When the (110) surface of Nb5Se4 (I4/m, #87) (film 20.9 angstroms in thickness) is calculated with PET-OMat-S (machine-learned potential), the γ_surf is 0.47 J m⁻².

We ran HSE06 hybrid DFT on a neutral oxygen vacancy (V_O) in UOF4 (uranium oxytetrafluoride) (R3m, #160) (36-atom host supercell, chemical potentials taken from the elemental phases) (remark: doubtful: it includes the strain energy of another functional's geometry) and found that its formation energy E_f is 0.87 eV.